r2SCAN with semicore states predicts that an O atom (bonded to 3 In and 1 Zn at 1.98 to 2.19 Å) in a-InGaZnO<sub>4</sub> (quenched, defect-free, sample ID 7) (remark: such values missed their lab check; a learned potential made the glass) has a quadrupole coupling C_Q of ¹⁷O of -2.99 MHz.